## gaseous Ge(OH)(OtBu)⁺, doublet, cation of: (tert-butoxo)(hydroxo)germanium
ωB97X-D3(BJ) results
smallest germanium–oxygen internuclear separation (central atom to ligand): 1.716 Å
longest center-to-ligand Ge–O distance: 1.724 Å
angle O-Ge-O: 109 deg

## gaseous Ge(OH)(hfac), name: (hexafluoroacetylacetonato)(hydroxo)germanium
ωB97X-D3(BJ) results
smallest germanium–oxygen internuclear separation (central atom to ligand): 1.799 Å
longest center-to-ligand Ge–O distance: 2.007 Å
smallest O–Ge–O bond angle: 86 deg
widest angle at germanium between two Ge–O bonds: 90 deg

## gaseous Ge(OEt)2⁺, doublet, rearranged, cation of: diethoxogermanium
ωB97X-D3(BJ) results
minimum Ge-O distance: 1.746 Å